DFT results

GGA-PBEsol run on Fe6GaSn (P4/mmm), at 5 GPa finished: net spin moment = 1.67 μ_B/atom
PBE+U run on FeInO3 (R3c, #161), FM ordering finished: net spin moment = 1.00 μ_B/atom